According to DFT-PBEsol, Al₄PAs₃ [Pmm2] (remark: doubtful) has a harmonic average of the effective mass of holes over crystal directions of 0.280 m_0.

At the DFT-PBEsol level, CuScSi₂O₆ [C2/c] shows a volume of 13.9 A^3/atom.

At the DFT-PBE level, a two-dimensional structure of WSeS (remark: doubtful) shows an E_vac − E_CBM of 3.32 eV.

According to DFT-r2SCAN, LaBiAl₂O₆ [I4̄2m] (+1.5% uniaxial strain along [100]) has an E_strain of 2.175 meV/atom and a uniaxial normal stress (compression negative) of 4.500 GPa.

At the rev-vdW-DF2 level, paraelectric SbSI (+2.4% uniaxial strain along [010]) shows a CBM effective mass of 0.33 m_0.

At the PBE+U level, BaSrReSnO₆ [P3m1] (on the lattice of BaSrMnSnO6) shows a max. atomic spin moment ms of 2.007 μ_B.

According to PBE+D3(BJ), TaW₂MoS₈ [Pmm2] (+0.8% uniaxial strain along [100]) has a unit-cell parameter a of 3.218 Å, a b-axis length of 11.97 Å, a unit-cell edge length c of 5.525 Å, a mass density of 7.030 g/cm³, an avg. NN distance rNN of 2.413 Å and a shortest bond length from W to its first coordination sphere of 2.404 Å.

At the PBEsol+D3(BJ) level, Mg3Zn3STe5 [P3m1] shows a harmonic average of the effective mass of holes over crystal directions of 0.366 m_0.

At the DFT-PBE level, PbCd₂S₃ [Imm2] (remark: doubtful) shows a harmonic average of the effective mass of holes over crystal directions of 1.327 m_0.

According to DFT-PBEsol, Zn₂SSe [P6₃mc] (remark: without LO-TO splitting) has an ω_max(Γ) of 329 cm-1.

At the rVV10 level, TaWSe₃Te [P3m1] shows a calculated band gap of 0.00 eV.

According to DFT-PBEsol, MgCd₂ZnO₄ [Amm2] has a unit-cell parameter a of 3.370 Å, a b-axis length of 6.722 Å, a unit-cell edge length c of 9.791 Å, a mass density of 5.667 g/cm³, an avg. NN distance rNN of 2.032 Å and a shortest bond length from O to its first coordination sphere of 1.979 Å.

At the PBE+U level, Tl2FeF4 [P4122] shows a unit-cell parameter a of 7.653 Å and a unit-cell edge length c of 9.652 Å.

At the MACE-MPA-0 (machine-learned potential) level, Fe4Ni [R-3m] shows a G_VRH of 76.65 GPa, a Hill-averaged Young's modulus of 199.9 GPa, a single-crystal elastic constant C11 of 308.2 GPa, a single-crystal elastic constant C12 of 120.2 GPa, a single-crystal elastic constant C13 of 87.97 GPa and a single-crystal elastic constant C33 of 321.5 GPa.

According to DFT-PBE, antifluorite Na₂O (-2.4% uniaxial strain along [111]) has a lowest q = 0 optical phonon frequency ν_opt (minus sign if imaginary) of 233.6 cm-1, an average ε∞ of 3.229 and a long-wavelength refractive index n∞ averaged over polarisation directions of 1.797.

At the r2SCAN+D3(BJ) level, NaSrGa₆ [P4/mmm] shows a near-Fermi-level density of states (DOS, window half-width ≈ 0.2 eV) of 0.390 states/eV per atom.